DFT results

| compound | space group | case | method | remark | formation energy [eV per atom] |
|---|---|---|---|---|---|
| monoclinic Ga₂Au₆Ag₂Sb | Cm | - | DFT (r2SCAN) | doubtful: it relaxed to a cell whose proportions differ from the given one's by over 8% | -0.04 |
| tetragonal Hg₂RbKCs₂Te₂ | P4₂22 | - | DFT (r2SCAN) | - | -0.91 |
| TiNb3Co8Al4 | Pm-3m | - | rSCAN | doubtful: it includes the strain energy of another functional's geometry | -0.51 |
| Na4NiPtSe4 | Cm | - | MACE-MPA-0 (machine-learned potential) | - | -0.79 |
| Y4IrIn | F-43m | - | mBEEF | doubtful: it includes the strain energy of another functional's geometry | -0.65 |
| Co6Si3Ge | Cm | - | DFT-PBEsol | - | -0.39 |
| orthorhombic Cu₃Mg₅Au₆ | Amm2 | - | optB88-vdW | doubtful: it includes the strain energy of another functional's geometry | -0.33 |
| orthorhombic InAg₃ | Pmmn | - | PET-MAD-S 1.6 (machine-learned potential) | - | -0.05 |
| Al6PAs3Sb2 | Pm | - | AM05 | - | -0.28 |
| orthorhombic SnAg₂S₂Te | Cmc2₁ | - | GAM | doubtful: it includes the strain energy of another functional's geometry | -0.16 |
| ScHfZn2 | Fm-3m | - | PET-OMAD-S (machine-learned potential) | - | -0.29 |
| monoclinic HgZn₂Au₂Y₂ | C2/m | - | r2SCAN+SOC | doubtful: it includes the strain energy of another functional's geometry | -0.68 |
| cubic Al₄Co₈NbTa₃ | Pm-3m | - | LAK | doubtful: it includes the strain energy of another functional's geometry | -0.41 |
| cubic InRh₄Se₈ | F-43m | - | PET-OMAD-S (machine-learned potential) | - | -0.43 |
| ScGeSe | P4/nmm | - | rev-vdW-DF2 | doubtful: it includes the strain energy of another functional's geometry | -1.12 |
| Cu4Al2InBS8 | C2 | - | rMS-RPBEl | doubtful: it includes the strain energy of another functional's geometry | -0.48 |
| tetragonal Ag₂RuSc₃ | P4/mmm | - | hybrid DFT (HSE06) | doubtful: it includes the strain energy of another functional's geometry | -0.50 |
| monoclinic Ti₃SrO₇ | P2₁/m | - | DFT-PBEsol | - | -3.21 |
| monoclinic ordered PbS₀.₂₅Te₀.₇₅ | C2/m | - | rSCAN | doubtful: it includes the strain energy of another functional's geometry | -0.53 |
| tetragonal AlPd₃ | I4/mcm | - | r2SCAN+SOC | doubtful: it includes the strain energy of another functional's geometry | -0.64 |
| trigonal Sn₃Sb₂Se₆ | P-31m | - | DFT (r2SCAN) | - | -0.28 |
| monoclinic MgGeO₃ | P2₁/m | nanosheet, 1-layer-thick film | r2SCAN+D3(BJ) | - | -2.32 |
| tetragonal ZnAg₂Ca₃ | P4/mmm | - | DFT-PBEsol | - | -0.26 |
| trigonal Zn₃Cd₅S₃Se₅ | P3m1 | - | SOGGA | doubtful: it includes the strain energy of another functional's geometry | -0.53 |
| monoclinic InSc₂LuYN₅ | C2 | - | hybrid DFT (HSE06) | - | -1.54 |
| triclinic K₂SeSO₈ | P1 | - | DFT (r2SCAN) | - | -1.33 |
| monoclinic PbSnLa₄O₁₀ | P2/m | - | DFT-PBEsol | - | -2.68 |
| In2Ga3AsSb4 | R3m | - | r2SCAN+D3(BJ) | doubtful: it includes the strain energy of another functional's geometry | -0.23 |
| hexagonal SnRh₂Y | P6₃/mmc | - | AM05 | doubtful: it includes the strain energy of another functional's geometry | -0.69 |
| Zr8N2O | C2/m | - | DFT-PBEsol | - | -1.28 |
| monoclinic Pd₆Pt₂Nb | C2/m | - | r2SCAN+D3(BJ) | - | -0.35 |
| K4Au4Se7S | Imm2 | - | MACE-MPA-0 (machine-learned potential) | - | -0.60 |